Relaxed structures from a DFT study of P on As's site at the Ga core of the Lomer edge dislocation in GaAs (F-43m)

They can include metastable forms and reference structures, such as a clean host or a free molecule. Learned potentials proposed many of the starting structures, and made any amorphous part.

The defect in the dipole's cell (As279Ga280P, charge +2), relaxed in r2SCAN:
560
Lattice="19.9079 -20.1493 -2.0116 19.9108 20.1493 1.9971 0 0 16.0337" pbc="T T T"
Ga 19.947 -18.001 -0.007
As 22.043 -16.562 -0.008
As 18.071 -16.51 -0.008
Ga 24.435 -12.28 -0.009
Ga 20.442 -12.25 -0.008
Ga 16.544 -12.141 -0.008
Ga 12.632 -11.982 -0.005
As 26.511 -10.878 -0.01
As 18.531 -10.755 -0.006
As 22.454 -10.813 -0.009
As 10.615 -10.678 -0.003
As 14.635 -10.676 -0.009
Ga 8.632 -6.689 -0.002
Ga 12.598 -6.689 -0.003
Ga 16.513 -6.575 -0.004
Ga 20.379 -6.482 -0.007
Ga 24.383 -6.468 -0.01
Ga 28.47 -6.373 -0.011
Ga 32.58 -6.373 -0.012
As 10.615 -5.368 -0.014
As 6.722 -5.241 0.012
As 14.508 -5.241 0.01
As 18.362 -5.043 -0.003
As 22.322 -5.028 -0.008
As 26.358 -4.973 -0.01
As 34.691 -4.973 -0.012
As 30.525 -4.851 -0.011
Ga 9.402 -1.198 0.044
Ga 11.829 -1.199 0.044
Ga 5.532 -0.82 0.01
Ga 15.698 -0.819 0.006
Ga 1.529 -0.743 0.001
Ga 19.702 -0.743 -0.006
Ga 23.733 -0.699 -0.009
Ga 37.318 -0.698 -0.014
Ga 27.821 -0.62 -0.01
Ga 33.229 -0.619 -0.013
As 19.55 -19.401 1.997
Ga 18.29 -15.094 1.996
Ga 22.258 -15.138 1.996
As 20.328 -13.672 1.996
As 24.348 -13.736 1.994
As 16.474 -13.517 1.997
Ga 18.536 -9.364 1.998
Ga 22.46 -9.368 1.995
Ga 26.502 -9.387 1.994
Ga 30.525 -9.391 1.992
Ga 10.615 -9.339 2.002
Ga 14.629 -9.337 1.998
As 8.607 -8.021 2.004
As 12.622 -8.021 2.002
As 16.58 -7.937 2.001
As 20.474 -7.903 1.998
As 24.465 -7.927 1.995
As 28.511 -7.87 1.993
Ga 10.615 -4.029 1.998
Ga 6.831 -3.862 2.005
Ga 14.4 -3.862 2.004
Ga 18.174 -3.628 1.999
Ga 22.139 -3.597 1.996
Ga 26.225 -3.518 1.994
Ga 34.826 -3.518 1.992
Ga 30.525 -3.358 1.993
As 8.788 -2.519 2.007
As 12.443 -2.52 2.007
As 5.111 -2.215 2.007
As 16.12 -2.214 2.003
As 20.055 -2.147 1.998
As 24.062 -2.116 1.996
As 36.988 -2.116 1.991
As 28.224 -2.021 1.994
As 32.826 -2.021 1.992
Ga 8.189 1.927 2.013
Ga 13.043 1.927 2.011
Ga 4.052 2.105 2.007
Ga 17.18 2.105 2
Ga 21.193 2.148 1.997
Ga 25.129 2.206 1.996
Ga 35.922 2.206 1.99
Ga 28.792 2.682 1.993
Ga 32.258 2.682 1.993
As 10.615 3.119 2.003
As 6.242 3.473 2.002
As 14.989 3.472 1.999
As 19.097 3.587 1.997
As 23.068 3.639 1.996
As 26.769 3.933 1.994
As 34.281 3.932 1.992
As 30.525 4.279 1.993
Ga 8.601 7.734 2.003
Ga 12.632 7.733 2.002
Ga 16.706 7.869 1.999
Ga 20.7 7.899 1.997
Ga 24.596 8.009 1.993
Ga 28.509 8.167 1.993
As 10.616 9.253 2.001
As 14.63 9.271 1.999
As 18.686 9.336 1.998
As 22.609 9.395 1.995
As 26.505 9.474 1.991
Ga 24.628 13.574 1.998
Ga 16.759 13.681 1.999
Ga 20.762 13.667 1.998
As 18.819 15.121 1.998
As 22.778 15.106 2
Ga 19.947 -18 4
As 22.042 -16.561 4
As 18.071 -16.509 4.001
Ga 20.442 -12.25 4
Ga 24.435 -12.28 3.998
Ga 16.546 -12.143 4.002
Ga 12.632 -11.982 4.003
As 26.511 -10.878 3.997
As 18.532 -10.756 4.002
As 22.455 -10.813 3.999
As 10.615 -10.679 4.004
As 14.637 -10.679 4.003
Ga 8.63 -6.677 4.005
Ga 12.6 -6.677 4.003
Ga 16.504 -6.565 4.002
Ga 20.376 -6.479 4
Ga 24.382 -6.468 3.999
Ga 28.469 -6.373 3.997
Ga 32.58 -6.373 3.996
As 10.615 -5.365 4.004
As 6.725 -5.226 4.005
As 14.505 -5.227 4.003
As 18.36 -5.04 4.001
As 22.321 -5.028 4
As 26.358 -4.972 3.998
As 34.692 -4.973 3.996
As 30.525 -4.851 3.997
Ga 9.399 -1.228 4.004
Ga 11.832 -1.228 4.004
Ga 5.544 -0.815 4.006
Ga 15.686 -0.815 4.002
Ga 1.532 -0.741 4.008
Ga 19.699 -0.741 4.001
Ga 23.732 -0.698 4
Ga 37.318 -0.697 3.995
Ga 27.821 -0.619 3.998
Ga 33.229 -0.619 3.996
As 7.747 0.532 4.005
As 13.482 0.532 4.003
As 3.672 0.699 4.007
As 17.558 0.699 4.001
As 21.589 0.748 4
As 25.624 0.819 4
As 35.427 0.82 3.994
As 29.282 1.346 3.998
As 31.768 1.346 3.997
Ga 10.616 4.654 4.004
Ga 6.406 4.919 4.006
Ga 14.826 4.918 4.003
Ga 18.883 5.012 4.001
Ga 22.851 5.055 4
Ga 26.678 5.305 3.998
Ga 34.372 5.304 3.996
Ga 30.525 5.577 3.997
As 8.581 6.223 4.005
As 12.651 6.223 4.003
As 16.792 6.413 4.002
As 20.812 6.477 4.001
As 24.665 6.633 3.998
As 28.515 6.836 3.998
As 32.536 6.836 3.996
Ga 14.639 10.762 4.003
Ga 18.681 10.781 4.002
Ga 22.605 10.786 4
Ga 26.512 10.813 3.998
As 16.676 12.222 4.003
As 20.666 12.247 4.002
As 24.561 12.212 4.002
As 12.63 12.28 4.004
Ga 22.967 16.521 4.002
Ga 19.003 16.552 4.002
As 21.087 18.002 4.002
As 19.55 -19.401 6.005
Ga 18.29 -15.094 6.005
Ga 22.258 -15.137 6.003
As 20.328 -13.672 6.005
As 24.347 -13.734 6.003
As 16.474 -13.517 6.008
Ga 18.536 -9.364 6.005
Ga 22.46 -9.369 6.003
Ga 26.503 -9.388 6.001
Ga 30.525 -9.392 5.999
Ga 10.615 -9.339 6.007
Ga 14.629 -9.336 6.007
As 8.607 -8.021 6.006
As 12.622 -8.021 6.005
As 16.58 -7.937 6.003
As 20.474 -7.903 6.004
As 24.466 -7.928 6.002
As 28.511 -7.87 6.001
Ga 10.615 -4.029 6.011
Ga 6.831 -3.861 6.005
Ga 14.4 -3.862 6.003
Ga 18.174 -3.628 6.003
Ga 22.139 -3.597 6.004
Ga 26.225 -3.518 6.002
Ga 34.826 -3.518 6
Ga 30.525 -3.358 6.001
As 8.788 -2.518 6.001
As 12.443 -2.52 6.001
As 5.111 -2.215 6.006
As 16.12 -2.214 6.001
As 20.055 -2.147 6.004
As 24.062 -2.116 6.003
As 36.988 -2.116 5.998
As 28.224 -2.021 6.002
As 32.826 -2.021 6
Ga 8.188 1.928 5.998
Ga 13.043 1.927 5.995
Ga 4.052 2.105 6.008
Ga 17.18 2.105 6.002
Ga 21.194 2.149 6.004
Ga 25.129 2.206 6.004
Ga 35.922 2.207 5.998
Ga 28.792 2.683 6.002
Ga 32.258 2.683 6.001
As 10.616 3.119 6.006
As 6.242 3.473 6.01
As 14.989 3.472 6.007
As 19.097 3.588 6.005
As 23.069 3.64 6.005
As 26.769 3.934 6.002
As 34.281 3.933 6
As 30.525 4.28 6.001
Ga 8.601 7.734 6.006
Ga 12.632 7.733 6.005
Ga 16.705 7.869 6.006
Ga 20.699 7.899 6.005
Ga 24.595 8.007 6.003
Ga 28.509 8.167 6.002
As 10.616 9.253 6.007
As 14.629 9.271 6.006
As 18.685 9.335 6.006
As 22.608 9.394 6.004
As 26.503 9.47 6.003
Ga 24.637 13.584 6.003
Ga 16.759 13.682 6.007
Ga 20.765 13.67 6.005
As 18.82 15.122 6.006
As 22.78 15.109 6.004
Ga 19.948 -18.002 8.008
As 22.045 -16.562 8.008
As 18.072 -16.51 8.009
Ga 20.442 -12.25 8.009
Ga 24.435 -12.28 8.007
Ga 16.544 -12.141 8.013
Ga 12.632 -11.982 8.012
As 26.511 -10.878 8.006
As 18.532 -10.755 8.01
As 22.455 -10.813 8.008
As 10.615 -10.678 8.011
As 14.635 -10.675 8.014
Ga 8.632 -6.689 8.011
Ga 12.598 -6.688 8.01
Ga 16.513 -6.575 8.008
Ga 20.379 -6.482 8.007
Ga 24.383 -6.469 8.007
Ga 28.47 -6.373 8.005
Ga 32.58 -6.373 8.004
As 10.615 -5.368 8.022
As 6.722 -5.241 7.998
As 14.508 -5.241 7.996
As 18.363 -5.043 8.005
As 22.322 -5.028 8.007
As 26.358 -4.973 8.006
As 34.691 -4.973 8.004
As 30.525 -4.851 8.005
Ga 9.402 -1.197 7.964
Ga 11.829 -1.199 7.964
Ga 5.532 -0.82 8.002
Ga 15.698 -0.819 7.998
Ga 1.529 -0.743 8.014
Ga 19.702 -0.743 8.007
Ga 23.733 -0.698 8.007
Ga 37.318 -0.698 8.003
Ga 27.821 -0.62 8.006
Ga 33.229 -0.619 8.004
As 7.736 0.535 8.003
As 13.494 0.535 8.001
As 3.669 0.701 8.013
As 17.561 0.701 8.007
As 21.589 0.748 8.008
As 25.624 0.819 8.008
As 35.427 0.82 8.002
As 29.282 1.346 8.006
As 31.768 1.346 8.005
Ga 10.616 4.665 7.996
Ga 6.406 4.923 8.009
Ga 14.826 4.923 8.006
Ga 18.883 5.012 8.008
Ga 22.851 5.055 8.009
Ga 26.678 5.305 8.007
Ga 34.372 5.304 8.004
Ga 30.525 5.577 8.006
As 8.581 6.227 8.01
As 12.651 6.227 8.009
As 16.793 6.415 8.01
As 20.812 6.478 8.01
As 24.665 6.633 8.009
As 28.515 6.836 8.006
As 32.536 6.836 8.005
Ga 14.639 10.761 8.01
Ga 18.681 10.78 8.01
Ga 22.605 10.786 8.007
Ga 26.512 10.813 8.007
As 16.675 12.222 8.011
As 20.666 12.246 8.008
As 24.561 12.213 8.004
As 12.63 12.279 8.012
Ga 22.967 16.521 8.006
Ga 19.003 16.552 8.01
As 21.087 18.002 8.008
As 8.812 -2.588 9.934
As 12.419 -2.589 9.934
As 19.547 -19.4 10.014
Ga 18.292 -15.095 10.013
Ga 22.26 -15.139 10.013
As 20.329 -13.673 10.013
As 24.349 -13.736 10.011
As 16.476 -13.519 10.015
Ga 18.536 -9.366 10.015
Ga 22.46 -9.369 10.012
Ga 26.503 -9.388 10.011
Ga 30.525 -9.392 10.009
Ga 10.615 -9.344 10.016
Ga 14.627 -9.334 10.02
As 8.612 -8.017 10.021
As 12.617 -8.017 10.02
As 16.579 -7.938 10.014
As 20.473 -7.903 10.013
As 24.465 -7.928 10.011
As 28.511 -7.87 10.01
Ga 6.794 -3.899 10.006
Ga 14.438 -3.9 10.004
Ga 18.182 -3.64 10.01
Ga 22.14 -3.6 10.012
Ga 26.225 -3.519 10.01
Ga 34.826 -3.519 10.008
Ga 30.525 -3.359 10.009
As 5.106 -2.219 10.006
As 16.124 -2.218 10.002
As 20.055 -2.149 10.012
As 24.061 -2.117 10.012
As 36.988 -2.116 10.007
As 28.224 -2.021 10.01
As 32.826 -2.022 10.008
Ga 8.206 1.946 9.967
Ga 13.025 1.946 9.964
Ga 4.057 2.107 10.01
Ga 17.175 2.107 10.004
Ga 21.192 2.148 10.011
Ga 25.129 2.206 10.012
Ga 35.922 2.206 10.007
Ga 28.791 2.682 10.01
Ga 32.258 2.682 10.009
As 10.615 3.138 10.007
As 6.249 3.478 10.016
As 14.982 3.478 10.013
As 19.094 3.588 10.013
As 23.067 3.639 10.013
As 26.768 3.933 10.011
As 34.281 3.932 10.008
As 30.525 4.279 10.009
Ga 8.602 7.734 10.014
Ga 12.631 7.734 10.013
Ga 16.705 7.869 10.014
Ga 20.699 7.899 10.013
Ga 24.596 8.009 10.013
Ga 28.509 8.167 10.011
As 10.616 9.254 10.016
As 14.629 9.271 10.015
As 18.685 9.335 10.015
As 22.608 9.395 10.012
As 26.505 9.474 10.014
Ga 24.629 13.575 10.009
Ga 16.759 13.681 10.015
Ga 20.762 13.667 10.012
As 18.819 15.121 10.013
As 22.778 15.106 10.008
Ga 10.615 -4.137 10.095
Ga 19.948 -18.002 12.019
As 22.045 -16.561 12.017
As 18.072 -16.51 12.017
Ga 20.443 -12.251 12.017
Ga 24.436 -12.281 12.016
Ga 16.547 -12.145 12.019
Ga 12.631 -11.985 12.02
As 26.511 -10.879 12.015
As 18.533 -10.757 12.018
As 22.455 -10.814 12.015
As 10.615 -10.68 12.021
As 14.637 -10.682 12.019
Ga 8.665 -6.675 12.022
Ga 12.565 -6.674 12.02
Ga 16.501 -6.577 12.019
Ga 20.374 -6.483 12.017
Ga 24.381 -6.469 12.015
Ga 28.469 -6.374 12.014
Ga 32.581 -6.374 12.013
P 10.614 -5.42 12.021
As 6.74 -5.237 12.022
As 14.49 -5.238 12.02
As 18.353 -5.044 12.018
As 22.318 -5.029 12.017
As 26.357 -4.973 12.015
As 34.693 -4.973 12.013
As 30.525 -4.852 12.014
Ga 8.759 -1.479 12.021
Ga 12.472 -1.48 12.02
Ga 5.469 -0.843 12.023
Ga 15.762 -0.843 12.019
Ga 1.519 -0.748 12.024
Ga 19.713 -0.748 12.018
Ga 23.735 -0.699 12.016
Ga 37.316 -0.699 12.011
Ga 27.822 -0.62 12.015
Ga 33.228 -0.619 12.013
As 7.708 0.62 12.023
As 13.524 0.62 12.02
As 3.652 0.716 12.024
As 17.579 0.716 12.018
As 21.593 0.75 12.017
As 25.625 0.819 12.017
As 35.426 0.819 12.011
As 29.282 1.346 12.014
As 31.768 1.346 12.013
Ga 10.616 4.666 12.021
Ga 6.411 4.923 12.023
Ga 14.821 4.923 12.02
Ga 18.881 5.011 12.018
Ga 22.849 5.054 12.017
Ga 26.678 5.304 12.015
Ga 34.373 5.303 12.013
Ga 30.525 5.576 12.014
As 8.582 6.228 12.021
As 12.65 6.228 12.02
As 16.79 6.413 12.019
As 20.811 6.476 12.018
As 24.664 6.631 12.016
As 28.515 6.835 12.014
As 32.536 6.835 12.013
Ga 14.638 10.761 12.02
Ga 18.681 10.78 12.019
Ga 22.605 10.784 12.017
Ga 26.514 10.815 12.02
As 16.676 12.221 12.019
As 20.667 12.247 12.017
As 24.561 12.212 12.015
As 12.63 12.279 12.02
Ga 19.002 16.549 12.018
Ga 22.96 16.509 12.014
As 21.087 18.001 12.015
Ga 10.615 -4.137 13.947
As 19.55 -19.401 14.022
Ga 18.291 -15.095 14.022
Ga 22.258 -15.138 14.022
As 20.328 -13.672 14.022
As 24.347 -13.734 14.02
As 16.475 -13.519 14.023
Ga 18.536 -9.366 14.022
Ga 22.46 -9.369 14.02
Ga 26.503 -9.388 14.02
Ga 30.525 -9.392 14.019
Ga 10.615 -9.344 14.026
Ga 14.627 -9.334 14.019
As 8.612 -8.017 14.022
As 12.617 -8.017 14.02
As 16.579 -7.938 14.024
As 20.473 -7.903 14.022
As 24.465 -7.928 14.02
As 28.511 -7.87 14.019
Ga 6.793 -3.9 14.038
Ga 14.437 -3.9 14.036
Ga 18.182 -3.64 14.025
Ga 22.139 -3.6 14.021
Ga 26.225 -3.519 14.019
Ga 34.826 -3.519 14.017
Ga 30.525 -3.359 14.018
As 5.106 -2.219 14.04
As 16.124 -2.219 14.036
As 20.054 -2.149 14.024
As 24.061 -2.117 14.021
As 36.989 -2.117 14.016
As 28.224 -2.022 14.019
As 32.826 -2.022 14.017
Ga 4.057 2.107 14.038
Ga 17.175 2.107 14.032
Ga 21.192 2.147 14.023
Ga 25.129 2.206 14.021
Ga 35.922 2.205 14.015
Ga 28.791 2.682 14.018
Ga 32.258 2.682 14.018
As 10.616 3.138 14.035
As 6.249 3.478 14.029
As 14.982 3.477 14.026
As 19.094 3.588 14.023
As 23.067 3.639 14.021
As 26.769 3.933 14.019
As 34.281 3.932 14.017
As 30.525 4.278 14.018
Ga 8.602 7.734 14.029
Ga 12.631 7.734 14.027
Ga 16.705 7.868 14.024
Ga 20.698 7.898 14.022
Ga 24.593 8.005 14.02
Ga 28.509 8.165 14.019
As 10.616 9.253 14.026
As 14.629 9.271 14.024
As 18.685 9.335 14.023
As 22.607 9.393 14.02
As 26.503 9.468 14.019
Ga 24.64 13.572 14.02
Ga 16.761 13.68 14.024
Ga 20.767 13.666 14.022
As 18.823 15.121 14.022
As 22.788 15.105 14.021
As 8.812 -2.589 14.108
As 12.418 -2.589 14.107
Ga 8.207 1.946 14.078
Ga 13.025 1.946 14.075
As 7.736 0.534 16.041
As 13.494 0.535 16.039
As 3.669 0.701 16.035
As 17.561 0.701 16.029
As 21.589 0.748 16.026
As 25.624 0.819 16.025
As 35.427 0.819 16.019
As 29.282 1.345 16.023
As 31.768 1.346 16.022
Ga 10.616 4.665 16.046
Ga 6.406 4.923 16.037
Ga 14.826 4.923 16.033
Ga 18.882 5.011 16.028
Ga 22.85 5.054 16.026
Ga 26.678 5.304 16.023
Ga 34.372 5.303 16.021
Ga 30.525 5.576 16.022
As 8.581 6.227 16.033
As 12.651 6.227 16.032
As 16.793 6.415 16.028
As 20.812 6.477 16.026
As 24.664 6.631 16.024
As 28.515 6.835 16.023
As 32.536 6.835 16.022
Ga 14.639 10.761 16.029
Ga 18.681 10.78 16.027
Ga 22.605 10.784 16.024
Ga 26.514 10.815 16.019
As 16.676 12.221 16.028
As 20.667 12.246 16.026
As 24.561 12.212 16.025
As 12.63 12.279 16.029
Ga 19.002 16.549 16.027
Ga 22.96 16.509 16.029
As 21.087 18.001 16.027
